Calculated properties

We ran harmonic transition-state theory on optB88-vdW//rev-vdW-DF2 on the reaction Co(tmeda)Cl2* → Co(tmeda)Cl* + Cl* on Co(0001) (tmeda: tetramethylethylenediamine) (remark: the same calculation in rev-vdW-DF2 missed its lab check on barriers; a bond is so stretched that an adsorbate may be little more than its pieces; the path may not begin at the reactant's pose; it probably has a faster way to split; no saddle was found on the path; further bonds break past the saddle) and found that its log10 k_fwd (s⁻¹) at 200 °C is 12.3, its log10 k_fwd (s⁻¹) at 300 °C is 12.6 and its log10 k_fwd (s⁻¹) at 400 °C is 12.8.
When Ca/Ti co-doped zinc-blende Al0.67Sc0.33N (4.17% Ca and 4.17% Ti, as fractions of cation sites) (stress-free, one quasi-random Al28Sc16Ti2Ca2N48 cell) is calculated with r²SCAN (remark: not checked against measurements), the relative energy with respect to the wurtzite phase is 118.8 meV per formula unit.